the reaction Mo(N(CH3)2)4* → Mo(CH3NCH2)(N(CH3)2)3* + H* on Mo(110) was studied in RPBE//rev-vdW-DF2 (remark: this method puts whole depositions too far uphill), where its surface reaction energy ΔE, each adsorbate in its own cell equals -1.12 eV. The reaction [C5H6O2]H* + RuCp2 → [C5H6O2]Ru(C5H5)* + CpH (RuCp2 = bis(cyclopentadienyl)ruthenium) at a full inhibitor layer of acetylacetone (enol) (bound by Hacac → C5H7O2* + ½ H2; 2.5 per nm²), less one molecule per cell, on bare Ru(0001) (1.57 nm² cell) was studied in rev-vdW-DF2//r²SCAN+rVV10 (remark: not checked against measurements), where its overall reaction energy, separated reactants to separated products equals -0.01 eV.